Computed values

Compound & Symmetry & Method & Result \\
\hline
Mg₃Ni₂Hg₂ & Cmmm & r2SCAN+rVV10 & net spin moment 0.00 μB/atom \\
Cs₂Zn₃SnP₄ & Cm & r2SCAN+rVV10 & calculated density 4.69 g/cc; energy relative to the most stable decomposition products 14 meV atom⁻¹; E_coh per atom 2.86 eV/atom \\